DFT results

compound, space group, theory, distance to the next valence band [eV]
C₁₉H₁₈OS, P-1, r²SCAN+rVV10, 0.07
CaGa₂I₆, R3, r²SCAN+rVV10, 0.62
Li₂CdZrF₈, I-4, r2SCAN meta-GGA, 0.00
DyWB₄, Pbam, r2SCAN meta-GGA, 0.00
BiScS₃, R3c, r2SCAN meta-GGA, 0.22
Fr(NH₃)NH₂, Pnma, r2SCAN meta-GGA, 0.00
CsDyZnTe3, Cmcm, r²SCAN+rVV10, 0.11
C₃₄H₃₂N₂S₂, P-1, r²SCAN+rVV10, 0.41
Tl₃NdY₂Se₆, C2/m, r²SCAN+rVV10, 1.03
Ba₂Ce₃S₈, C2/m, r²SCAN+rVV10, 0.01
PrBiCu₂O₂Se₂, P4mm, r2SCAN meta-GGA, 0.00
ordered In₁.₇₅Ga₀.₂₅O₃, C2/c, r2SCAN meta-GGA, 0.00
spinel indium zinc sulfide, -, r2SCAN meta-GGA, 0.00
Rb₇H₅Se, Cmcm, r²SCAN+rVV10, 0.00
SrCaSn, P-62m, r2SCAN meta-GGA, 0.28
BaLu2Si3O10, P21/m, r2SCAN meta-GGA, 0.00